compound	case	theory	remark	quadrupole coupling C_Q of ¹⁷O [MHz]	field-gradient asymmetry η
low-density a-InGaZnO<sub>4</sub> model with ρ = 5.53 g·cm⁻³	O atom (bonded to 1 Ga and 3 Zn; 3.80 Å from the defect) at an O vacancy holding two H (charge 0; as two H on metals; the missing O was bonded to 1 In, 1 Ga and 1 Zn; nearest metals Zn at 2.6 Å, In at 2.6 Å, Ga at 2.7 Å, Zn at 2.9 Å and Zn at 3.2 Å)	r²SCAN	such values missed their lab check; a learned potential made the glass	2.38	0.17